Computed values

| formula | symmetry | system | functional | remark | result |
|---|---|---|---|---|---|
| Ni9AlGe2 | P4/mmm, No. 123 | neutral vacancy on the Al sublattice (V_Al), 48-atom cell | DFT (r2SCAN) | - | mean outward shift of the defect site's first shell of neighbours -0.039 Å; largest shift of a host atom 0.043 Å |
| In3Ga3P4As2 | Pmm2 | neutral In vacancy (next to 4 P), 24-atom cell | DFT (r2SCAN) | - | mean outward shift of the defect site's first shell of neighbours -0.078 Å; largest shift of a host atom 0.095 Å |
| Hf3Ta2S3Se7 | P3m1, No. 156 | neutral vacancy on the S sublattice (V_S) (site 1 of 3), 45-atom cell | r2SCAN+D3(BJ) | - | mean outward shift of the defect site's first shell of neighbours 0.409 Å; largest shift of a host atom 0.441 Å |
| Li4ZnN2 | R-3m, No. 166 | neutral antisite Li on the Zn sublattice (Li_Zn), 28-atom cell | DFT (r2SCAN) | - | mean outward shift of the defect site's first shell of neighbours 0.058 Å; largest shift of a host atom 0.060 Å |
| MgAu2ZnAl | P3m1, No. 156 | neutral antisite Zn on the Mg sublattice (Zn_Mg), 30-atom cell | DFT (r2SCAN) | - | mean outward shift of the defect site's first shell of neighbours -0.005 Å; largest shift of a host atom 0.081 Å |
| ScPdCu | Cmcm | neutral Sc-on-Cu antisite, 36-atom cell | DFT (r2SCAN) | - | mean outward shift of the defect site's first shell of neighbours 0.094 Å; largest shift of a host atom 0.183 Å |
| ZrHgS2 | R-3m, No. 166 | neutral antisite Hg on the Zr sublattice (Hg_Zr), 28-atom cell | DFT (PBEsol) | - | mean outward shift of the defect site's first shell of neighbours 0.192 Å; largest shift of a host atom 3.321 Å |
| Pb7Se4Te3 | Immm | neutral Pb-on-Se antisite (site 2 of 2), 28-atom cell | DFT (r2SCAN) | - | mean outward shift of the defect site's first shell of neighbours 0.053 Å; largest shift of a host atom 0.094 Å |
| Y2ScGaN4 | C2/m, No. 12 | neutral vacancy on the Y sublattice (V_Y), 32-atom cell | DFT (r2SCAN) | - | mean outward shift of the defect site's first shell of neighbours 0.142 Å; largest shift of a host atom 0.390 Å |
| In8P3AsSb4 | Pm | neutral In vacancy (site 3 of 8), 32-atom cell | DFT (r2SCAN) | - | mean outward shift of the defect site's first shell of neighbours -0.190 Å; largest shift of a host atom 0.465 Å |
| Sc2In3Ga3N8 | P3m1, No. 156 | neutral vacancy on the In sublattice (V_In) (site 1 of 3), 48-atom cell | hybrid DFT (HSE06) | - | mean outward shift of the defect site's first shell of neighbours 0.151 Å; largest shift of a host atom 0.199 Å |
| Ag3Al5 | P4mm | neutral Al vacancy (site 1 of 5), 32-atom cell | DFT (r2SCAN) | - | mean outward shift of the defect site's first shell of neighbours -0.038 Å; largest shift of a host atom 0.083 Å |
| Co2Ni2InSb | P-6m2, No. 187 | neutral antisite In on the Co sublattice (In_Co), 36-atom cell | DFT (PBEsol) | not the ground state | mean outward shift of the defect site's first shell of neighbours 0.030 Å; largest shift of a host atom 0.231 Å |
| SnGe7 | P-4m2, No. 115 | neutral vacancy on the Ge sublattice (V_Ge) (site 4 of 4), 32-atom cell | DFT (r2SCAN) | - | mean outward shift of the defect site's first shell of neighbours -0.276 Å; largest shift of a host atom 0.296 Å |
| ZnInNO | Pca21 | neutral O vacancy, 32-atom cell | DFT (r2SCAN) | - | mean outward shift of the defect site's first shell of neighbours -0.055 Å; largest shift of a host atom 0.307 Å |
| CsKCd2P2 | P-3m1 | neutral P vacancy, 24-atom cell | DFT (r2SCAN) | - | mean outward shift of the defect site's first shell of neighbours -0.099 Å; largest shift of a host atom 0.100 Å |
| Ti4SnBiN2 | P-6m2, No. 187 | neutral vacancy on the N sublattice (V_N), 32-atom cell | DFT (r2SCAN) | - | mean outward shift of the defect site's first shell of neighbours 0.051 Å; largest shift of a host atom 0.062 Å |
| CaAg4P2 | P42/mnm | neutral Ag vacancy, 28-atom cell | DFT (r2SCAN) | - | mean outward shift of the defect site's first shell of neighbours -0.069 Å; largest shift of a host atom 0.247 Å |
| La2Pd3AuP4 | P-4m2, No. 115 | neutral antisite P on the Pd sublattice (P_Pd) (4-fold site), 40-atom cell | DFT (r2SCAN) | - | mean outward shift of the defect site's first shell of neighbours 0.154 Å; largest shift of a host atom 0.194 Å |
| Ti5GeSi2 | Fmmm | neutral Ge-on-Ti antisite (14-fold site), 32-atom cell | DFT (r2SCAN) | - | mean outward shift of the defect site's first shell of neighbours 0.019 Å; largest shift of a host atom 0.190 Å |
| In4Al2P3As3 | Pmm2, No. 25 | neutral antisite As on the In sublattice (As_In) (site 3 of 4), 24-atom cell | DFT (r2SCAN) | - | mean outward shift of the defect site's first shell of neighbours -0.002 Å; largest shift of a host atom 0.018 Å |
| LaYAgZn | P4mm, No. 99 | neutral vacancy on the Y sublattice (V_Y), 32-atom cell | DFT (r2SCAN) | - | mean outward shift of the defect site's first shell of neighbours -0.163 Å; largest shift of a host atom 0.705 Å |
| HZO (HfZrO4) | I4_1md, No. 109 | neutral vacancy on the O sublattice (V_O) (site 3 of 5), 48-atom cell | DFT (r2SCAN) | doubtful: the result may have an error that comes from the set-up or the analysis | mean outward shift of the defect site's first shell of neighbours -0.065 Å |
| MgCrP2O7 | C2, No. 5 | neutral vacancy on the O sublattice (V_O) (site 3 of 4), 33-atom cell | hybrid DFT (HSE06) | - | mean outward shift of the defect site's first shell of neighbours -0.168 Å; largest shift of a host atom 0.198 Å |
| TiAlN | I-4m2 | neutral Ti vacancy, 30-atom cell | DFT (r2SCAN) | - | mean outward shift of the defect site's first shell of neighbours 0.041 Å; largest shift of a host atom 0.176 Å |
| Sn5Ge3Si4 | P1, No. 1 | neutral vacancy on the Si sublattice (V_Si) (next to 2 Ge, 1 Si and 1 Sn), 24-atom cell | DFT (r2SCAN) | - | mean outward shift of the defect site's first shell of neighbours -0.472 Å; largest shift of a host atom 1.981 Å |
| RhPd4Cu5 | P4/mmm | neutral Cu vacancy (site 2 of 3), 40-atom cell | DFT (r2SCAN) | - | mean outward shift of the defect site's first shell of neighbours -0.138 Å; largest shift of a host atom 0.244 Å |
| Hf3Zr3In | P6_3/m, No. 176 | neutral vacancy on the Hf sublattice (V_Hf), 28-atom cell | DFT (r2SCAN) | - | mean outward shift of the defect site's first shell of neighbours 0.005 Å; largest shift of a host atom 0.157 Å |
| spinel SnGe2N4 | - | neutral vacancy on the Ge sublattice (V_Ge), 28-atom cell | DFT (r2SCAN) | - | mean outward shift of the defect site's first shell of neighbours 0.176 Å; largest shift of a host atom 0.203 Å |
| Sr6Sn2O | P21/c | neutral O vacancy, 36-atom cell | DFT (r2SCAN) | - | mean outward shift of the defect site's first shell of neighbours 0.108 Å; largest shift of a host atom 0.154 Å |
| Hf3Zr3TaN8 | R-3m, No. 166 | neutral antisite Ta on the Zr sublattice (Ta_Zr), 30-atom cell | DFT (r2SCAN) | - | mean outward shift of the defect site's first shell of neighbours -0.047 Å; largest shift of a host atom 0.061 Å |
| HfSnS2Te2 | P3m1, No. 156 | neutral antisite Te on the S sublattice (Te_S) (next to 3 Hf), 24-atom cell | r2SCAN+D3(BJ) | - | mean outward shift of the defect site's first shell of neighbours 0.096 Å; largest shift of a host atom 0.116 Å |